First-principles data

r²SCAN+rVV10 predicts that a 6-atom Ta cluster on the bare m-HfO2(-111) surface (lowest heaped or upright form) has a smallest Ta-Ta separation within the cluster of 2.54 Å, a shortest distance to a surface O atom of 2.09 Å, a net Bader charge of the cluster of 1.78 e, a Hirshfeld net spin population N↑ − N↓ of the cluster of 0.1 Bohr magnetons and an adhesion energy relative to the free cluster frozen in its supported geometry (positive = bound) of 12.68 eV.
r²SCAN+rVV10 predicts that a cluster of 6 Ta atoms on the bare TiC(100) surface (lowest flat-lying form) (remark: the program warned about an electronic state) has a smallest Ta-Ta separation within the cluster of 2.51 Å, a shortest distance to a surface C atom of 1.99 Å, a net Bader charge of the cluster of 1.89 e, a Hirshfeld net spin population N↑ − N↓ of the cluster of 0.6 Bohr magnetons and an adhesion energy relative to the free cluster frozen in its supported geometry (positive = bound) of 20.11 eV.
r²SCAN+rVV10 gives a cluster of 2 Ta atoms on α-cristobalite SiO2(101) with 4.9 surface F per nm² (lowest heaped or upright form) (remark: an atom lies within the surface) a smallest Ta-Ta separation within the cluster of 2.21 Å, a shortest distance to a surface O atom of 2.28 Å, a net Bader charge of the cluster of 0.77 e, a Hirshfeld net spin population N↑ − N↓ of the cluster of 0.2 Bohr magnetons and an adhesion energy relative to the free cluster frozen in its supported geometry (positive = bound) of 0.63 eV.
PBEsol gives a supported Ta_4 cluster on bare c-TaN(100) with a distorted substrate (lowest flat-lying form) (remark: a soft, vacancy-free slab, unlike the real crystal) a smallest Ta-Ta separation within the cluster of 2.62 Å, a shortest distance to a surface N atom of 2.01 Å, a net Bader charge of the cluster of 1.09 e, a Hirshfeld net spin population N↑ − N↓ of the cluster of 0.0 Bohr magnetons and an adhesion energy relative to the free cluster frozen in its supported geometry (positive = bound) of 14.26 eV.
r²SCAN+rVV10 gives a 4-atom Ta cluster on graphene (lowest heaped or upright form) a smallest Ta-Ta separation within the cluster of 2.57 Å, a shortest distance to a surface C atom of 2.37 Å, a net Bader charge of the cluster of 1.57 e, a Hirshfeld net spin population N↑ − N↓ of the cluster of 1.1 Bohr magnetons and an adhesion energy relative to the free cluster frozen in its supported geometry (positive = bound) of 3.08 eV.
r²SCAN+rVV10 predicts that a 3-atom Ta cluster on bare WC(0001), ending in W (lowest flat-lying form) has a smallest Ta-Ta separation within the cluster of 2.62 Å, a shortest distance to a surface W atom of 2.55 Å, a net Bader charge of the cluster of 0.53 e, a Hirshfeld net spin population N↑ − N↓ of the cluster of 0.0 Bohr magnetons and an adhesion energy relative to the free cluster frozen in its supported geometry (positive = bound) of 13.84 eV.
r²SCAN+rVV10 predicts that a cluster of 4 Ta atoms on a MoS2 monolayer (lowest flat-lying form) has a smallest Ta-Ta separation within the cluster of 2.66 Å, a shortest distance to a surface S atom of 2.23 Å, a net Bader charge of the cluster of 3.38 e, a Hirshfeld net spin population N↑ − N↓ of the cluster of 2.2 Bohr magnetons and an adhesion energy relative to the free cluster frozen in its supported geometry (positive = bound) of 8.30 eV.
r²SCAN+rVV10 predicts that ZnO(10-10)-supported Ta_2 (clean surface, wurtzite phase) (lowest form found, including any reaction with the surface) (remark: it reacts with the surface, and a lower structure may well be missing) has a smallest Ta-Ta separation within the cluster of 3.23 Å, a shortest distance to a surface O atom of 1.80 Å, a net Bader charge of the cluster of 5.03 e, a Hirshfeld net spin population N↑ − N↓ of the cluster of 0.4 Bohr magnetons and an adhesion energy relative to the free cluster frozen in its supported geometry (positive = bound) of 15.88 eV.
r²SCAN+rVV10 gives a 3-atom Ta cluster on bare NiSi(010), in the setting Pnma, whose b is the shortest axis (lowest form found, including any reaction with the surface) (remark: may include a change of the surface itself; it reacts with the surface, and a lower structure may well be missing; the thin slab distorts; the surface is metastable, as it has a lower form) a smallest Ta-Ta separation within the cluster of 2.93 Å, a shortest distance to a surface Si atom of 2.46 Å, a net Bader charge of the cluster of 3.30 e, a Hirshfeld net spin population N↑ − N↓ of the cluster of 0.0 Bohr magnetons and an adhesion energy relative to the free cluster frozen in its supported geometry (positive = bound) of 20.65 eV.
r²SCAN+rVV10 gives a cluster of 3 Ta atoms on the bare TiN(100) surface (lowest flat-lying form) a smallest Ta-Ta separation within the cluster of 2.52 Å, a shortest distance to a surface N atom of 2.01 Å, a net Bader charge of the cluster of 0.56 e, a Hirshfeld net spin population N↑ − N↓ of the cluster of 1.6 Bohr magnetons and an adhesion energy relative to the free cluster frozen in its supported geometry (positive = bound) of 8.86 eV.
PBEsol predicts that a 6-atom Ta cluster on Ti(0001) (lowest flat-lying form) (remark: the program warned about an electronic state; the slab's magnetism may be an artefact) has a smallest Ta-Ta separation within the cluster of 2.53 Å, a shortest distance to a surface Ti atom of 2.50 Å, a Hirshfeld net spin population N↑ − N↓ of the cluster of 0.0 Bohr magnetons and an adhesion energy relative to the free cluster frozen in its supported geometry (positive = bound) of 23.72 eV.
r²SCAN+rVV10 gives a 5-atom Ta cluster on Ru(0001) (lowest flat-lying form) a smallest Ta-Ta separation within the cluster of 2.73 Å, a shortest distance to a surface Ru atom of 2.37 Å, a net Bader charge of the cluster of 3.16 e, a Hirshfeld net spin population N↑ − N↓ of the cluster of 0.0 Bohr magnetons and an adhesion energy relative to the free cluster frozen in its supported geometry (positive = bound) of 25.88 eV.